| crystal | symmetry | system | functional | E_surf [J/m2] |
|---|---|---|---|---|
| Na2Pd3Ge | R-3m | (01-12) surface | r2SCAN+rVV10 | 1.21 |
| cubic scandium trihydride(111) surface | - | - | r2SCAN+rVV10 | 0.21 |